At the r²SCAN level, Mg4HfZn5 (P4/mmm) shows a mean Bader charge (Mg) of 1.54 e, a mean Bader charge (Hf) of 1.00 e and a mean Bader charge (Zn) of -1.44 e. According to r²SCAN, intermetallic CoNiCuAl (F4̄3m) has a log moment slope with log volume of 1.58 and a hydrostatic bulk modulus of 163 GPa. At the r²SCAN level, the 119Sn Mössbauer spectrum of intermetallic Sr₃Au₂Sn (P4/mmm) shows an isomer shift against CaSnO3 or SnO2 (Sn) of 2.25 mm/s, a quadrupole splitting (Sn) of 1.50 mm/s, a field gradient Vzz (Sn) of -18.1 ×10²¹ V/m² and a field gradient's asymmetry (Sn) of 0.00. According to r²SCAN, intermetallic Ho₄IrIn (F4̄3m) has an absorption of a small sphere in water (400 to 700 nm) of 15 μm²/μm³ and an absorption of a small sphere in water (700 to 1350 nm) of 5.6 μm²/μm³. According to r²SCAN+rVV10, C₁₈H₁₉N (C2) has an electron mass (at 12° from the normal to the ab plane) of 8.1 m_e, an electron mass (along b) of 8.4 m_e and an electron mass (at 12° from a) of 49 m_e. At the r²SCAN+U level, FrFePO4·6H2O (Imm2) shows a distance to the next valence band of its spin of 2.01 eV and a distance to the valence top of the other spin of 1.52 eV. At the r²SCAN level, intermetallic Nb₅V₂Mo₄ (C2/m) shows a volume of 16.2 Å³ per atom. According to r²SCAN+rVV10, Ba₂CaSb₂ (barium calcium antimonide) (P2₁/c) has a mean Bader charge (Ba) of 1.31 e, a mean Bader charge (Ca) of 1.34 e and a mean Bader charge (Sb) of -1.98 e. At the r²SCAN level, LiMnOsO₆ (lithium manganese osmium oxide) (C2) shows a cohesive energy with spin-orbit coupling of 4.78 eV/atom. According to r²SCAN, Rb3CuCd2F9 (C2/m) has a nearest neighbours (Cu–F) of 1.90 Å, a nearest neighbours (Cd–F) of 2.20 Å and a nearest neighbours (Rb–F) of 2.96 Å. According to r²SCAN shifted to the HSE06 gap, CKO₃Rb (C2/c) has a refractive index at 589 nm (at 23° from c) of 1.48, a refractive index at 589 nm (along b) of 1.60 and a refractive index at 589 nm (at 16° from a) of 1.60. According to r²SCAN, intermetallic LaCo₂Zn₃ (Pmma) has a states at the Fermi level of 0.48 per eV per atom.